DFT results

Calculations on a tetragonal P4mm KNbO3(001) ferroelectric capacitor with V(001) electrodes under short-circuit boundary conditions (17 cation planes thick, ending in KO, bcc V strained to fit the film, started as one domain, polarity named as it started, planes counted from the interface that the polarization points away from) with r²SCAN+rVV10 (remark: not checked against measurements; the electrode is strained by up to 5.8%; the film split into two opposed domains, so its polarization and field are only means) yield an avg. cation Bader charge, cation plane no. 7 of 0.83 e, an avg. cation Bader charge, cation plane no. 8 of 2.82 e, an avg. cation Bader charge, cation plane no. 9 of 0.83 e, an avg. cation Bader charge, cation plane no. 10 of 2.80 e, an avg. cation Bader charge, cation plane no. 11 of 0.83 e and an avg. cation Bader charge, cation plane no. 12 of 2.80 e.
Calculations on a parallel-plate capacitor of wurtzite-type AlN(0001) with both W(110) plates grounded (8 cation planes thick, bcc W strained to fit the film, abrupt single-domain model, polarized from bottom to top, with one N vacancy in the layer of cation plane 4 from the bottom, one per 42 Å², neutral cell, planes counted from the interface that the polarization points away from) with r²SCAN+rVV10 (remark: not checked against measurements) yield an avg. cation Bader charge, cation plane no. 7 of 2.39 e and an avg. cation Bader charge, cation plane no. 8 of 2.17 e.
With r²SCAN+rVV10, we obtain for a short-circuited TiN(111)/Al0.67Sc0.33N(0001)/TiN(111) capacitor with a wurtzite film and Ti-terminated electrodes (8 cation planes thick, ordered alloy with zigzag chains of the rarer cation, rock-salt TiN strained to fit the film, abrupt single-domain model, with Hf in place of all the outermost cations at its top interface, polarized away from the top interface, planes counted from the interface that the polarization points away from) (remark: not checked against measurements; the electrode is strained by up to 5.6%) an avg. cation Bader charge, cation plane no. 7 of 2.22 e and an avg. cation Bader charge, cation plane no. 8 of 1.74 e.
With r²SCAN+rVV10, we obtain for a shorted capacitor of wurtzite Ga0.67Sc0.33N (0001) between Ag(111) electrodes (8 cation planes thick, ordered alloy with zigzag chains of the rarer cation, fcc Ag strained to fit the film, abrupt single-domain model, planes counted from the interface that the polarization points away from) (remark: not checked against measurements) an avg. cation Bader charge, cation plane no. 7 of 1.70 e and an avg. cation Bader charge, cation plane no. 8 of 1.48 e.
Calculations on FE HfO2(001) (Pca2_1) between Si-terminated MoSi2(001) plates with no voltage across them (8 cation planes thick, tetragonal MoSi2 strained to fit the film, abrupt single-domain model, polarization counted from cubic fluorite, polarized from bottom to top, with one O moved from the film's outermost layer into the electrode at the bottom interface, one per 52 Å², neutral cell, planes counted from the interface that the polarization points away from) with r²SCAN+rVV10 (remark: not checked against measurements) yield an avg. cation Bader charge, cation plane no. 7 of 2.65 e and an avg. cation Bader charge, cation plane no. 8 of 2.40 e.
With r²SCAN+rVV10, we obtain for a shorted capacitor of polar (Pca21) HfO2 (001) between Mo(110) electrodes (10 cation planes thick, bcc Mo strained to fit the film, abrupt single-domain model, polarization counted from cubic fluorite, planes counted from the interface that the polarization points away from) (remark: not checked against measurements) an avg. cation Bader charge, cation plane no. 7 of 2.66 e, an avg. cation Bader charge, cation plane no. 8 of 2.66 e, an avg. cation Bader charge, cation plane no. 9 of 2.65 e and an avg. cation Bader charge, cation plane no. 10 of 2.30 e.
Calculations on a parallel-plate capacitor of wurtzite-type Al0.67Sc0.33N(0001) with both Pt(111) plates grounded (8 cation planes thick, ordered alloy with zigzag chains of the rarer cation, fcc Pt strained to fit the film, abrupt single-domain model, with Nb in place of the metal of the electrode's first plane at its top interface, polarized away from the top interface, planes counted from the interface that the polarization points away from) with r²SCAN+rVV10 (remark: not checked against measurements; an electrode reconstructed) yield an avg. cation Bader charge, cation plane no. 7 of 2.23 e and an avg. cation Bader charge, cation plane no. 8 of 2.18 e.
With r²SCAN+rVV10, we obtain for a shorted capacitor of wurtzite Ga0.67Sc0.33N (0001) between B-ended TiB2(0001) electrodes (8 cation planes thick, ordered alloy with zigzag chains of the rarer cation, AlB2-type TiB2 strained to fit the film, single domain, planes counted from the interface that the polarization points away from) (remark: not checked against measurements; the electrode is strained by up to 5.3%; an electrode reconstructed; an interface reacted) an avg. cation Bader charge, cation plane no. 7 of 1.70 e and an avg. cation Bader charge, cation plane no. 8 of 1.61 e.
With r²SCAN+rVV10, we obtain for the short-circuited Mo(110)/Pca2_1-Hf0.5Zr0.5O2(001)/Mo(110) heterostructure (8 cation planes thick, ordered alloy, bcc Mo strained to fit the film, abrupt single-domain model, polarization counted from cubic fluorite, with Zn in place of all the outermost cations and 1 O removed for each outermost cation at its top interface, polarized away from the top interface, planes counted from the interface that the polarization points away from) (remark: not checked against measurements) an avg. cation Bader charge, cation plane no. 7 of 2.67 e and an avg. cation Bader charge, cation plane no. 8 of 2.29 e.
With r²SCAN+rVV10, we obtain for an orthorhombic (Pca2_1) Hf0.5Zr0.5O2(001) ferroelectric capacitor with Ti-terminated TiN(111) electrodes at zero bias (8 cation planes thick, ordered alloy, rock-salt TiN strained to fit the film, abrupt single-domain model, polarization counted from cubic fluorite, with 1/2 O removed and 1/2 F added for each outermost cation at its top interface, polarized toward the top interface, planes counted from the interface that the polarization points away from) (remark: not checked against measurements) an avg. cation Bader charge, cation plane no. 7 of 2.63 e and an avg. cation Bader charge, cation plane no. 8 of 1.76 e.
Calculations on the short-circuited W(110)/Pca2_1-Hf0.5Zr0.5O2(001)/W(110) heterostructure (8 cation planes thick, ordered alloy, bcc W strained to fit the film, abrupt single-domain model, polarization counted from cubic fluorite, with Nb in place of the metal of the electrode's first plane at its top interface, polarized toward the top interface, planes counted from the interface that the polarization points away from) with r²SCAN+rVV10 (remark: not checked against measurements) yield an avg. cation Bader charge, cation plane no. 7 of 2.66 e and an avg. cation Bader charge, cation plane no. 8 of 2.16 e.
With r²SCAN+rVV10, we obtain for a shorted capacitor of wurtzite GaN (0001) between V-ended VN(111) electrodes (8 cation planes thick, rock-salt VN strained to fit the film, single domain, planes counted from the interface that the polarization points away from) (remark: not checked against measurements; an interface reacted) an avg. cation Bader charge, cation plane no. 7 of 1.47 e and an avg. cation Bader charge, cation plane no. 8 of 0.82 e.
With r²SCAN+rVV10, we obtain for a slab of hexagonal wurtzite AlN(0001) in contact on both sides with the (0001) surface of short-circuited ruthenium electrodes (16 cation planes thick, hcp Ru strained to fit the film, abrupt single-domain model, planes counted from the interface that the polarization points away from) (remark: not checked against measurements) an avg. cation Bader charge, cation plane no. 7 of 2.40 e, an avg. cation Bader charge, cation plane no. 8 of 2.40 e, an avg. cation Bader charge, cation plane no. 9 of 2.40 e, an avg. cation Bader charge, cation plane no. 10 of 2.40 e, an avg. cation Bader charge, cation plane no. 11 of 2.40 e and an avg. cation Bader charge, cation plane no. 12 of 2.40 e.
With r²SCAN+rVV10, we obtain for a short-circuited IrAl(001)/Zn0.67Mg0.33O(0001)/IrAl(001) capacitor with a wurtzite film and Al-terminated electrodes (8 cation planes thick, ordered alloy with zigzag chains of the rarer cation, CsCl-type IrAl strained to fit the film, single domain, planes counted from the interface that the polarization points away from) (remark: not checked against measurements; the electrode is strained by up to 6.2%; an interface reacted) an avg. cation Bader charge, cation plane no. 7 of 1.29 e and an avg. cation Bader charge, cation plane no. 8 of 0.89 e.